VW$_3$Ge$_4$Si$_4$ (space group Imm2) by RPBE -> computed band gap 0.0 eV
MnSbS$_2$Br (space group C2/m), AFM, alternating (001) planes by HSE06 -> computed band gap 2.1 eV